First-principles data

DFT (r2SCAN) gives neutral interstitial C in Al4PdY5 (#123) (simulation box of 40 atoms) a near-Fermi-level density of states (DOS, window half-width ≈ 0.4 eV) of 0.437 states/eV per atom.
MACE-MPA-0 (machine-learned potential) predicts that the (100) surface plane of Cd3SSeTe (#44) (4.4 Å thick) has a surface energy per unit area of 0.19 J m⁻².
DFT (PBEsol) predicts that AgCo4Se8 (#216) has a polycrystalline Poisson's ratio ν (Hill average) of 0.397, a speed of sound (longitudinal, polycrystalline) of 3.647 km s⁻¹, an aggregate shear-wave velocity VS of 1.508 km s⁻¹ and a Debye temperature ΘD from the average sound velocity of 190.3 K.
DFT (PBEsol) gives the (101) surface of Sr5Mg4Zn (P4/mmm) (15.9 Å film) a WF of 2.87 eV.
DFT (PBEsol) predicts that In2NiTe4 (#82) has a near-Fermi-level density of states (DOS, window half-width ≈ 0.4 eV) of 0.669 states/eV per atom.
hybrid DFT (HSE06) predicts that Al7Cd2GeAs8S2 (#160) (middle impurity pair) (remark: doubtful: a label or description may not fit the structure that was computed) has a calculated largest Eg near the Fermi energy of 1.181 eV.
r2SCAN+SOC gives the (100) surface plane of Cu3Au (#139) (5.6 Å thick) (remark: doubtful: it includes the strain energy of another functional's geometry) a surface energy per unit area of 1.54 J m⁻².
DFT (PBEsol) gives neutral N on the In site (site 1 of 6) in In6NP5 (#156) (36-site supercell, all Δμ = 0 relative to the elemental phases) a defect formation enthalpy ΔHf of 3.70 eV.
optB88-vdW gives Ag incorporated on the Ru sublattice (site 1 of 3) in high-temperature Ru2Ge3 (1 of 16 replaced) (remark: doubtful: it includes the strain energy of another functional's geometry) a substitution energy E_sub of 3.02 eV.
hybrid DFT (HSE06) gives Ni4Pt5 (#12) a near-Fermi-level density of states (DOS, window half-width ≈ 0.2 eV) of 0.365 states/eV per atom, a spin polarization P close to the Fermi level of -38.38 % and a largest local magnetic moment (spin contribution) of 1.345 Bohr magnetons.
rev-vdW-DF2 gives a 2D sheet of TiZr2HfTe8 (#10) (layer count 2) (remark: doubtful) a near-Fermi-level density of states (DOS, window half-width ≈ 0.2 eV) of 0.266 states/eV per atom.
PET-OMat-S (machine-learned potential) gives BaTlSb (P63mc) a volume of 40.3 Å^3/atom.
DFT (PBEsol) gives In substituting for Al in Ca2Pd4AlGe3 (P-4m2) (1 in 4) a near-Fermi-level density of states (DOS, window half-width ≈ 0.4 eV) of 0.517 states/eV per atom.
optB86b-vdW predicts that the (110) surface plane of Al4CuPdSc2 (#38) (8.8 Å thick) has a near-Fermi-level density of states (DOS, window half-width ≈ 0.2 eV) of 0.627 states/eV per atom.
rigid-ion Morse (force field) gives the (11-20) surface plane of NiMg2O3 (#164) (6.0 Å thick) a surface energy per unit area of 2.02 J m⁻².
HISS predicts that the (11-20) surface of GaAl3N2P2 (P3m1) (3.5 Å film) has a calculated minimum direct band gap of 3.994 eV.
r2SCAN+SOC predicts that the (0001) surface of ScTi3In3 (P63/m) (4.7 Å film) (remark: doubtful: it includes the strain energy of another functional's geometry) has a surface energy per unit area of 1.24 J m⁻².
PET-OMAD-S (machine-learned potential) predicts that the (001) surface plane of MoTi2 (#139) (4.7 Å thick) has a surface energy per unit area of 1.40 J m⁻².
r2SCAN+rVV10 predicts that a neutral vacant Au site in InAuBa2O4 (#123) (simulation box of 32 atoms) (remark: doubtful: the moment doesn't fit the electron count, so bands are partly filled on this k-mesh) has a calculated largest Eg near the Fermi energy of 2.189 eV and a calculated HOMO-LUMO gap of 0.000 eV.
r2SCAN+SOC predicts that the (010) surface plane of SnZnSc (#62) (6.4 Å thick) (remark: doubtful: it includes the strain energy of another functional's geometry) has a surface energy per unit area of 1.06 J m⁻².
r2SCAN+SOC gives a neutral vacant Te site (next to 2 Nb and 1 Re) in ReNbS2Te2 (#44) (simulation box of 36 atoms) a near-Fermi-level density of states (DOS, window half-width ≈ 0.4 eV) of 0.478 states/eV per atom.
SOGGA gives a neutral Ni vacancy (next to 4 Cu and 8 Ni) in Ni3Cu (Cmmm) (32-atom cell, Ni-rich) (remark: doubtful: it includes the strain energy of another functional's geometry) a defect formation enthalpy ΔHf of 1.68 eV.
DFT (r2SCAN) predicts that the (100) surface of Y3InS (Cmcm) (7.8 Å film) has a ⟨dNN⟩ of 2.754 Å, a geometric slab thickness excluding atomic radii of 6.191 Å and a min. internuclear distance of 2.644 Å.
PET-OMAD-S+D3(BJ) (machine-learned potential) gives Y2CI2 (#166) a Voigt–Reuss–Hill shear modulus of 26.92 GPa, a Hill Young's modulus EH of 66.77 GPa, a stiffness matrix element C11 of 114.8 GPa, a stiffness matrix element C12 of 25.96 GPa, a stiffness matrix element C13 of 16.19 GPa and a stiffness matrix element C33 of 60.29 GPa.